r2SCAN+rVV10 gives the band of the O-H stretch of hydrogen-bonded OH bonded to Si (the higher in wavenumber of 2 such; one mode per cell) at the reacting site after the step O-H* + SiMe3(OMe) → O-SiMe2(OMe)* + CH4 on α-cristobalite SiO2(101) surface with 4.9 single silanol groups per nm² (simulation cell of 1.6 nm²) (remark: the product may have lower forms) an average interatomic distance in the bonds that stretch of 0.973 Å, a bond-parallel Cartesian force constant k∥ between the two bonded atoms of 43.8 eV/Å² and a hydrogen-bonding distance r(H···O) of 1.88 Å.
GGA-PBEsol predicts that the band of the symmetric C-H stretch of CH3 bonded to N (2 modes per cell) at the reacting site before the step O-H* + O-SiMe2(NMe2)* → (O)2SiMe2* + HNMe2 (earlier: SiMe2(NMe2)2 binds at O-H and loses NMe2 as HNMe2) on hydroxylated α-Al2O3(0001) (15.3 bridging OH/nm²) (simulation cell of 1.4 nm²) has an average interatomic distance in the bonds that stretch of 1.111 Å.
r2SCAN+rVV10 predicts that the band of the antisymmetric Si-N stretch of N bonded to Hf and three Si (mixed with the skeletal bend at Si bonded to four N; the higher in wavenumber of 2 such; 4 modes per cell) at the reacting site after the step N-Hf(NH2)(NMe2)2* + NH3 → N-Hf(NH2)2(NMe2)* + HNMe2 (earlier: Hf(NMe2)4 binds at N-H and loses NMe2 as HNMe2, then NH3 replaces the grafted group's NMe2 with NH2, releasing HNMe2) on β-Si3N4(0001) with 6.0 NH2 and 6.0 NH per nm² (1.5 nm² cell) (remark: the product may have lower forms) has an average interatomic distance in the bonds that stretch of 1.747 Å, a bond-parallel Cartesian force constant k∥ between the two bonded atoms of 15.2 eV/Å² and an assigned motion's contribution to the vibrational band of 38 %.
rev-vdW-DF2 predicts that the band of the Si-B stretch of BH2 bonded to two Si (one mode per cell) at the reacting site after the step BH3(g) → BH2* + H* (at neighbouring atoms of two dimers in one row (bare Si and bare Si)) on H/Si(001)-(2×1) (fully covered apart from the reacting sites) (simulation cell of 2.4 nm²) (remark: the product may have lower forms) has an average interatomic distance in the bonds that stretch of 1.928 Å.
rev-vdW-DF2 gives the band of the O-H stretch of weakly hydrogen-bonded OH bonded to In and Zn (one mode per cell) at the reacting site after the step O-H* + O-SiH2(NHtBu)* → (O)2SiH2* + tBuNH2 (earlier: SiH2(NHtBu)2 binds at O-H and loses NHtBu as tBuNH2) on a-InGaZnO4 terminated by OH at an areal density of 6.9 nm⁻² (simulation cell of 1.2 nm²) (remark: one small patch, and a learned potential made the glass; the product may have lower forms) an average interatomic distance in the bonds that stretch of 0.981 Å.
rev-vdW-DF2 predicts that the band of the symmetric C-H stretch of CH3 bonded to In (2 modes per cell) at the reacting site after the step O-H* + InMe3 → O-InMe2* + CH4 on (-111) facet of monoclinic HfO2 hydroxylated to 2.3 terminal and 2.3 bridging OH sites per nm² (simulation cell of 1.3 nm²) (remark: the product may have lower forms) has an average interatomic distance in the bonds that stretch of 1.101 Å.